Calculated properties

- Mn3Ga [Pm]: PBEsol lattice parameter a 4.954 Å, unit-cell edge length b 4.136 Å, c-axis lattice parameter 5.198 Å, ρ_calc 8.315 g/cc, mean distance to the closest neighbouring atom 2.436 Å, lattice parameter β (conventional cell) 118.4 degrees [experiment: Mn3Ga (tetragonal, I4/mmm): density 7184 kg/m³ (300 K, from X-ray cell)]
- ordered Mg0.5Zn0.5O [Pmma, no. 51], biaxially strained by -2% in the (100) plane: PBE+D3(BJ) lattice parameter a 4.399 Å, unit-cell edge length b 3.420 Å, c-axis lattice parameter 5.886 Å, ρ_calc 4.564 g/cc, mean distance to the closest neighbouring atom 1.960 Å, minimum first-shell distance around O 1.952 Å
- SnSi6Ge7 [C2, no. 5], biaxially strained by -1% in the (100) plane: PBEsol lattice parameter a 12.62 Å, unit-cell edge length b 5.561 Å, c-axis lattice parameter 8.789 Å, ρ_calc 4.322 g/cc, mean distance to the closest neighbouring atom 2.402 Å, minimum first-shell distance around Si 2.384 Å
- WCrO6 [P4/mmm, no. 123]: PBEsol lattice parameter a 3.727 Å, c-axis lattice parameter 7.371 Å, ρ_calc 5.383 g/cc, mean distance to the closest neighbouring atom 1.834 Å